compound, case, method, remark, result
the Σ9 (221)[1-10] symmetric tilt grain boundary in rock-salt TiN, -, LAK + Landauer transport, the same calculation in r2SCAN missed its lab check on pure metals' clean boundaries, specific resistance 1.30 fΩ m²; mean electron reflection probability 63.0 %; Landauer conductance per area 0.4825 ×10¹⁵ S/m²
bcc Mo(110) / 4 atomic planes of W2N (fcc metal with ordered N in half of its octahedral holes)(001) / bcc Mo(110) junction, "layers given from bottom to top, coincidence supercell of 8:3:8 surface cells, strain ≤ 2.6%, close-packed directions rotated by 8° then 8° from one crystal to the next", LAK + Landauer transport, the same calculation in r2SCAN missed its lab check on sharp joins of pure metals; an idealized interface; a layer is distorted or partly rebuilt; a lower structure may exist, specific resistance 2.54 fΩ m²; mean electron reflection probability 73.8 %; Landauer conductance per area 0.2900 ×10¹⁵ S/m²
"hcp Ru bicrystal interface, asymmetric 77° grain boundary, plane pair (9 -5 -4 -3)/(-3 8 -5 -7)", -, r²SCAN + Landauer transport, this method missed its lab check, specific resistance 0.704 fΩ m²; mean electron reflection probability (incident from the (9 -5 -4 -3) grain) 51.0 %; mean electron reflection probability (incident from the (-3 8 -5 -7) grain) 54.7 %; Landauer conductance per area 0.7506 ×10¹⁵ S/m²
Σ83 (735)[11-2] symmetric tilt grain boundary in fcc Cu, -, r²SCAN + Landauer transport, this method missed its lab check, specific resistance 0.196 fΩ m²; mean electron reflection probability 18.2 %; Landauer conductance per area 0.9288 ×10¹⁵ S/m²
"CSL Σ=3 asymmetric tilt boundary in fcc Ir, with (441) of one grain facing (225) of the other and a common [1-10] tilt axis", -, PBEsol + Landauer transport, the same calculation in r2SCAN missed its lab check, specific resistance 0.277 fΩ m²; mean electron reflection probability (incident from the (441) grain) 35.6 %; mean electron reflection probability (incident from the (225) grain) 36.4 %; Landauer conductance per area 1.299 ×10¹⁵ S/m²
Al-terminated θ-CuAl2(110) / about 5 Å of melt-quenched TiN / Al-terminated θ-CuAl2(110) junction, "lowest-energy structure of 3 small-cell samples, stack written from bottom to top, close-packed directions parallel", r²SCAN + Landauer transport, this method missed its lab check on sharp joins of pure metals; a learned potential made the glass; the film has reacted with the leads; may not be converged, specific resistance 3.75 fΩ m²; mean electron reflection probability 76.9 %; Landauer conductance per area 0.2050 ×10¹⁵ S/m²
"Rh/Ru/Rh trilayer of fcc Rh(111) and hcp Ru(0001), the Ru being 7 atomic planes thick", "listed from the bottom up, strained by up to 0.4%, close-packed rows parallel, the two leads twinned", PBEsol + Landauer transport, the same calculation in r2SCAN missed its lab check on sharp joins of pure metals; an idealized interface, specific resistance 0.507 fΩ m²; mean electron reflection probability 52.8 %; Landauer conductance per area 1.041 ×10¹⁵ S/m²
the asymmetric 46.8° grain boundary (1 -12 8)/(14 -3 2) (Σ19) in CsCl-type NiAl, -, PBEsol + Landauer transport, the same calculation in r2SCAN missed its lab check on pure metals' clean boundaries; a form of nearly equal energy has another resistance, specific resistance 0.743 fΩ m²; mean electron reflection probability (incident from the (1 -12 8) grain) 44.0 %; mean electron reflection probability (incident from the (14 -3 2) grain) 42.0 %; Landauer conductance per area 0.5783 ×10¹⁵ S/m²
Σ = 3 (774)_1/(558)_2 asymmetrical [1-10] tilt boundary in b.c.c. niobium, -, r²SCAN + Landauer transport, this method missed its lab check; may depend on the cell's size; may not be converged, specific resistance 0.706 fΩ m²; mean electron reflection probability (incident from the (774) grain) 56.8 %; mean electron reflection probability (incident from the (558) grain) 57.1 %; Landauer conductance per area 0.8067 ×10¹⁵ S/m²
the Si-terminated fluorite NiSi2(111) / 8 O atoms per nm² / Si-terminated fluorite NiSi2(111) junction, "listed from the bottom up, close-packed rows parallel, the two leads twinned", LAK + Landauer transport, the same calculation in r2SCAN missed its lab check on sharp joins of pure metals; an idealized interface, specific resistance 18.8 fΩ m²; mean electron reflection probability 91.2 %; Landauer conductance per area 0.04856 ×10¹⁵ S/m²
asymmetric 51.7° grain boundary (6 -8 5)/(2 0 -1) (Σ25) in fluorite CoSi2, -, r²SCAN + Landauer transport, this method missed its lab check on pure metals' clean boundaries; may depend on the cell's size, specific resistance 2.08 fΩ m²; mean electron reflection probability (incident from the (6 -8 5) grain) 63.3 %; mean electron reflection probability (incident from the (2 0 -1) grain) 62.2 %; Landauer conductance per area 0.3018 ×10¹⁵ S/m²
hcp Ru(0001) / Zr-terminated CuAl2-type Zr2Si(110) junction, "listed bottom to top, common cell with 4:1 surface unit cells, peak strain 1%, successive crystals' close-packed directions rotated 27°", PBEsol + Landauer transport, the same calculation in r2SCAN missed its lab check on sharp joins of pure metals; an idealized interface, specific resistance 4.36 fΩ m²; mean electron reflection probability (incident from the lower Ru) 90.5 %; mean electron reflection probability (incident from the upper Zr2Si) 49.7 %; Landauer conductance per area 0.1608 ×10¹⁵ S/m²
asymmetric 35.4° grain boundary (1 -4 1)/(-11 -4 5) (Σ27) in fluorite AuAl2, -, PBEsol + Landauer transport, the same calculation in r2SCAN missed its lab check on pure metals' clean boundaries; may not be converged, specific resistance 1.11 fΩ m²; mean electron reflection probability (incident from the (1 -4 1) grain) 45.8 %; mean electron reflection probability (incident from the (-11 -4 5) grain) 44.9 %; Landauer conductance per area 0.4091 ×10¹⁵ S/m²
Σ25 (534)[11-2] symmetric tilt grain boundary in CsCl-type IrAl, -, PBEsol + Landauer transport, the same calculation in r2SCAN missed its lab check on pure metals' clean boundaries; may not be converged, specific resistance 7.44 fΩ m²; mean electron reflection probability 70.8 %; Landauer conductance per area 0.09516 ×10¹⁵ S/m²
asymmetric 61.9° grain boundary (1 -5 5)/(-7 -1 1) (Σ17) in L12 Zr3Al, -, PBEsol + Landauer transport, the same calculation in r2SCAN missed its lab check on pure metals' clean boundaries; may depend on the cell's size; a form of nearly equal energy has another resistance; may not be converged, specific resistance 3.04 fΩ m²; mean electron reflection probability (incident from the (1 -5 5) grain) 61.0 %; mean electron reflection probability (incident from the (-7 -1 1) grain) 60.9 %; Landauer conductance per area 0.2006 ×10¹⁵ S/m²
fcc Ir(111) / melt-quenched TaN (≈ 10 Å) / fcc Ir(111) trilayer, "lowest-energy of 3 small samples, listed bottom to top, close-packed rows parallel, both leads aligned", LAK + Landauer transport, the same calculation in r2SCAN missed its lab check on sharp joins of pure metals; a learned potential made the glass; the film is partly ordered, specific resistance 7.09 fΩ m²; mean electron reflection probability 93.0 %; Landauer conductance per area 0.1311 ×10¹⁵ S/m²